Simulation summary

formula; space group; functional; result
IrBrCl2; C2/m; r2SCAN+rVV10 shifted to the HSE06 gap; "n_∞ 2.26; ion-clamped dielectric constant 5.10; 589 nm refractive index 2.37; birefringence in the long-wavelength limit 0.216; birefringence Δn at 589 nm 0.264; Abbe value 13"
intermetallic Ca₂Pt₄Zn₃Ga; P4̄m2, no. 115; DFT (r2SCAN); "nearest-neighbour Pt–Zn distance 2.47 Å; nearest-neighbour Pt–Ga distance 2.52 Å; nearest-neighbour Ca–Zn distance 3.16 Å"
Yb₂OsB₆ (ytterbium osmium boride); Pbam, no. 55; DFT (r2SCAN); "⟨V_Bader⟩(Yb) 12.4 Å³; ⟨V_Bader⟩(Os) 15.7 Å³; ⟨V_Bader⟩(B) 8.8 Å³"
intermetallic NiIrZn; I4mm, no. 107; DFT (r2SCAN); magnetization M 0.0 Bohr magnetons per atom
Ag4ZnGa5; C2/m; DFT (r2SCAN); N(E_F) 0.28 per eV per atom
intermetallic LaCu₂GaAl; P4/nmm, no. 129; DFT (r2SCAN); maximum ρλ over the transport axes 16.3 ×10⁻¹⁶ Ω m²
Cl₂S₂V; C2/m, no. 12; r2SCAN+rVV10; "intralayer electron effective mass 4.8 m_e; m*_DOS (electrons) 3.9 m_e; effective DOS N_c (T = 300 K) 1.9e+20 cm^-3; E(next same-spin CB) − E(lowest CB) 0.04 eV; hole effective mass 6.5 m_e; in-plane hole effective mass m*_h,∥ 5.2 m_e"
Ba2InPuO6; P-1; DFT (r2SCAN); μ_0M_s 0.22 T
BaRu₂Ge₂ (barium ruthenium germanide); I4/mmm, no. 139; DFT (r2SCAN); "orbital-resolved DOS at E_F for Ba 5d (eV⁻¹ per Ba atom) 0.29; orbital-resolved DOS at E_F for Ru 4d (eV⁻¹ per Ru atom) 0.51; orbital-resolved DOS at E_F for Ge 4s (eV⁻¹ per Ge atom) 0.024; orbital-resolved DOS at E_F for Ge 4p (eV⁻¹ per Ge atom) 0.20"
BiMnWO₆ (bismuth manganese tungsten oxide); Cc, no. 9; hybrid DFT (HSE06); "calculated minimum vertical gap between the valence and conduction bands 2.72 eV; calculated E_g^SOC 2.57 eV"
AuS₂Sb₂; P2₁/m, no. 11; r2SCAN+rVV10; "orbital-resolved DOS at E_F for Au 5d (eV⁻¹ per Au atom) 0.066; orbital-resolved DOS at E_F for Sb 5s (eV⁻¹ per Sb atom) 0.014; orbital-resolved DOS at E_F for Sb 5p (eV⁻¹ per Sb atom) 0.28; orbital-resolved DOS at E_F for S 3p (eV⁻¹ per S atom) 0.077"
Rb₂GdF₅ (rubidium gadolinium fluoride); Pnma, no. 62; DFT (r2SCAN); "magnitude of e²qQ/h at the Gd site 341 MHz; highest nuclear quadrupole resonance frequency of gadolinium 174 MHz"
scheelite-type AsO₄Pr; -; DFT (r2SCAN); "Pugh's ductility index (B/G) 2.38; longitudinal sound velocity v_L 6.17 km/s; S-wave velocity V_S 3.20 km/s; Debye-averaged speed of sound 3.58 km/s; Debye temperature 454 K; κ_min 1.3 W m⁻¹ K⁻¹"
Fe2Pd8Al; C2/m; DFT (r2SCAN); N(E_F) 0.50 per eV per atom
Hf4Ni3Cu; Pmm2; DFT (r2SCAN); volume 16 A^3/atom
NbBr2F2; Immm; r2SCAN with spin–orbit coupling; "SOC-induced valence-band spin splitting 0.00 meV; valence-band spin-splitting constant 0.00 eV Å; energy separation of the spin-split conduction bands 0.00 meV; conduction-band spin-splitting coefficient α 0.00 eV Å"